Computed values

| Crystal | Functional | Remark | Minimum bond length from adsorbed-species carbon to surface ruthenium [angstrom] | Minimum bond length from adsorbed-species oxygen to surface ruthenium [angstrom] | Minimum bond length from adsorbed-species silicon to surface ruthenium [angstrom] | Minimum bond length from adsorbed-species hydrogen to surface ruthenium [angstrom] | Maximum C-C bond length within the adsorbate [angstrom] | Longest carbon-oxygen bond length in the adsorbate [angstrom] |
|---|---|---|---|---|---|---|---|---|
| SiHOC(CH3)(CHC(CH3)(O))/Ru(10-15) | rev-vdW-DF2 | a bond is so stretched that an adsorbate may be little more than its pieces; some starts fell apart, so it may be short-lived | 2.23 | 2.00 | 2.41 | 1.71 | 1.52 | 1.47 |